Simulation summary

| compound | symmetry | theory | remark | result |
|---|---|---|---|---|
| ZnHgS₂ | I4̄2d, No. 122 | GLLB-SC | - | hole mass (harmonic mean over directions) 0.349 m_e |
| RbKAuP | P2₁/m, No. 11 | r²SCAN | - | hole mass (harmonic mean over directions) 1.641 m_e |
| Fe₃Ti₂Si | P3̄m1, No. 164 | LDA | - | hole mass (harmonic mean over directions) 0.350 m_e; shear modulus (Hill average) 144.1 GPa; Young's modulus (Hill average) 363.5 GPa; highest zone-centre vibration of the computed cell 349.4 cm⁻¹; Poisson's ratio (Hill average) 0.262; longitudinal speed of sound in a polycrystal 7.899 km/s |
| CsPN₂ | Fd3̄m, No. 227 | TASK | doubtful | hole mass (harmonic mean over directions) 0.688 m_e |